Calculated properties

Calculations on Si-site P at the junction of amorphous Ti0.50Si0.50 with Si (sample no. 11, layer 1, site no. 3, local environment: 6 Ti, 2 Si) with HSE06 (VASP, unrelaxed, k points: 2, spin: True) yield a segregation energy relative to the bulk of -0.96 eV and a ΦBn shift of -0.075 eV.